DFT results

zirconium niobium nitride (Zr₃Nb₄N₇) in Cm, neutral vacancy on the nitrogen sublattice (site 7 of 7), 42-atom cell, μi = μi(pure element); MS-PBEl (remark: doubtful: it includes the strain energy of another functional's geometry); formation enthalpy: 2.3 eV
CHfNTi in Pmm2, neutral titanium-on-hafnium antisite (next to 2 C and 4 N), 32-atom cell, μi = μi(pure element); r²SCAN+SOC (remark: doubtful: it includes the strain energy of another functional's geometry); formation enthalpy: 0.3 eV
CCrN₂Ti₂ in Immm, neutral interstitial nitrogen, 30-atom cell, μi = μi(pure element); r²SCAN; formation enthalpy: 3.7 eV
intermetallic Cu₂In in Cmcm, neutral copper-on-indium antisite, 36-atom supercell, Cu-rich conditions; r²SCAN; formation enthalpy: 0.3 eV
lithium barium niobium oxide (LiBa₃Nb₂O₉) in P3̄m1, neutral vacancy on the oxygen sublattice (next to 2 Nb), 45-atom cell, μi = μi(pure element); GGA-PBEsol; formation enthalpy: -0.2 eV
zirconium rhodium germanide (ZrRh₆Ge₄) in P6̄m2, neutral zirconium-on-germanium antisite (9-fold site), 33-atom cell, μi = μi(pure element); r²SCAN; formation enthalpy: 0.8 eV
hafnium cobalt antimonide (Hf₅Co₂Sb) in Fmmm, neutral hafnium-on-cobalt antisite, 32-atom cell, μi = μi(pure element); HSE (remark: doubtful: it includes the strain energy of another functional's geometry); formation enthalpy: 2.2 eV
Hf2ZrAgN in P4/mmm, neutral Ag vacancy, 30-atom cell, from the pure elements; r²SCAN; formation enthalpy: 2.9 eV
Ba₄SeTe₃ in Cmmm, neutral interstitial hydrogen atom, 32-atom cell, μi = μi(pure element); r²SCAN (remark: doubtful); formation enthalpy: 1.8 eV
MgPbSSe in P2/m, neutral magnesium-on-lead antisite (next to 2 S and 4 Se), 32-atom cell, μi = μi(pure element); vdW-DF-C09 (remark: doubtful: it includes the strain energy of another functional's geometry); formation enthalpy: -1.4 eV
intermetallic Pd₆CuIn₅ in C2/m, neutral copper-on-indium antisite (site 3 of 3), 24-atom cell, μi = μi(pure element); optB88-vdW (remark: doubtful: it includes the strain energy of another functional's geometry); formation enthalpy: 0.0 eV
MgCd6Se6Te in R3m, neutral Te interstitial, 42-atom cell, from the pure elements; r²SCAN; formation enthalpy: 2.0 eV
intermetallic Pd₉CuIn₂ in P4/mmm, neutral vacancy on the palladium sublattice (site 1 of 4), 24-atom cell, μi = μi(pure element); r²SCAN; formation enthalpy: 1.1 eV
indium gallium arsenide (InGaAs₂) in Pmm2, neutral indium-on-arsenic antisite (next to 4 Ga), 24-atom cell, μi = μi(pure element); r²SCAN+D3(BJ)-ATM; formation enthalpy: 2.4 eV
Al₅PSb₄ in I4̄, neutral antimony-on-aluminum antisite (next to 4 Sb), 40-atom cell, μi = μi(pure element); r²SCAN; formation enthalpy: 2.2 eV
indium aluminum oxide (InAlO₃) in R3, neutral interstitial hydrogen atom, 40-atom cell, μi = μi(pure element); GGA-PBEsol; formation enthalpy: 1.0 eV